Within PET-OMat-S (machine-learned potential), GeIn₂Te₄ (space group R3̄m) (remark: doubtful: it includes the strain energy of another functional's geometry) is found to have an energy of formation of -0.20 eV/atom.

WMo (space group Cmme) was studied in r2SCAN meta-GGA (remark: doubtful: it includes the strain energy of another functional's geometry), where its energy of formation equals 0.01 eV/atom.

Within revPBE, ZrHfTiGeO₈ (space group Pm) (remark: doubtful: it includes the strain energy of another functional's geometry) is found to have an energy of formation of -2.65 eV/atom.

Within revPBE+D3(BJ), MgZn₅O₆ (space group C2) (remark: doubtful: it includes the strain energy of another functional's geometry) is found to have an energy of formation of -1.55 eV/atom.

Pd3PtTe4 (space group P-3m1) was studied in DFT (PBEsol), where its energy of formation equals -0.34 eV/atom.

Within DFT (PBEsol), ZrTiSi₂ (space group Pmc2₁) is found to have an energy of formation of -0.90 eV/atom.

Within SCAN, TaWCN (space group Pmm2) (remark: doubtful: it includes the strain energy of another functional's geometry) is found to have an energy of formation of -0.66 eV/atom.

Within DFT (PBE), Ta₂NbC₃ (space group Immm) (remark: doubtful: it includes the strain energy of another functional's geometry) is found to have an energy of formation of -0.63 eV/atom.